Calculated properties

At the HSE06 level, TiTa2Nb2 [C2/m] (remark: without LO-TO splitting) shows a maximum zone-center phonon frequency (no LO-TO splitting) of 202 1/cm.
At the r2SCAN level, monoclinic lithium yttrium lutetium arsenide (Li<sub>6</sub>YLuAs<sub>4</sub>) [C2/m] (+2% biaxial strain in the (100) plane) (remark: without LO-TO splitting) shows a maximum zone-center phonon frequency (no LO-TO splitting) of 445 1/cm.